First-principles data

compound; space group; method; result; experimental value
orthorhombic KNb₂O₄; Pmm2; DFT (r2SCAN); volume 14.5 Å³ per atom; -
rhombohedral FeVO₃; R-3; r2SCAN+U; lead of parallel spins over the best other order -182 meV per magnetic atom; -
rhombohedral Sm₇Ag₃₃In₈; R3m; DFT (r2SCAN); "density 9.43 g/cm³; energy above competing phases 34 meV/atom; states at Fermi level 0.36 per eV per atom"; -
hexagonal diamond (carbon); -; r2SCAN+D3; energy of formation 0.12 eV per atom; C (diamond, Fd-3m): formation enthalpy 1.88 kJ/mol (298 K)
hexagonal HfMnSi; P-62m; DFT (r2SCAN); lead of parallel spins over the best other order 81 meV per magnetic atom; -
double perovskite Cs2NaFeCl6; Fm-3m; r2SCAN+U+rVV10; density 3.42 g/cm³; -
triclinic LiMnH₂F₆; P1; r2SCAN+rVV10; "density 2.90 g/cm³; energy above competing phases 63 meV/atom; cohesive energy 3.93 eV/atom"; -
Rh3Te8; R-3; DFT (r2SCAN); bulk modulus 66 GPa; -